Simulation summary

We ran ωB97M-V//ωB97X-D3(BJ) on gaseous Ru(allyl)(CO)3 (name: (allyl)tricarbonylruthenium) and found that its Ru 4d contribution to the orbital from which the electron is removed in vertical ionisation is 46 %, its C 2p contribution to the orbital from which the electron is removed in vertical ionisation is 24 %, its C 2s contribution to the orbital from which the electron is removed in vertical ionisation is 14 %, its O 2p contribution to the orbital from which the electron is removed in vertical ionisation is 7 %, its residual weight of the vertically ionized orbital after projecting out the occupied free-atom shells is 7 % and its √⟨r²⟩ of the orbital emptied upon vertical ionization is 1.7 angstrom.